Calculated properties

Formula; Space group; Method; ΔH_f [eV per atom]
Pr4Bi3; I-43d, cubic; r²SCAN+rVV10; -1.06
Sr2Mg3; Fdd2, orthorhombic; r²SCAN; -0.03